Q: What does r2SCAN with hybrid band edges give for a film of Si0.8Mg0.2O1.8 on InGaP2 (remark: a learned potential made the glass; this method failed its lab check)?
A: The conduction band step from InGaP2 to Si0.8Mg0.2O1.8 is 3.381 eV and the valence band step from Si0.8Mg0.2O1.8 to InGaP2 is 3.585 eV.

Task: estimate the r2SCAN result for a film of Dy0.7Ga0.3O0.91N0.39 on GaN (remark: a learned potential made the glass).
Answer: mass density of the insulator 7.595 g/cm³ and optical dielectric constant of the insulator 4.425

Q: What does r2SCAN+rVV10 with HSE06 band edges give for Mo2N(101) on top of YOF(0001) (remark: this method failed a lab check: a barrier's change between two metals on one substrate)?
A: The n-SBH is 1.91 eV and the p-SBH is 4.75 eV.

Q: What does r2SCAN+rVV10 give for LiZnP(110) with a Si3Ge(112) [diamond structure (110)] overlayer?
A: The W_sep is 1.99 J m⁻², the minimum atom–atom distance between film and substrate is 2.32 Å and the interface dipole potential step ΔV is 1.26 eV.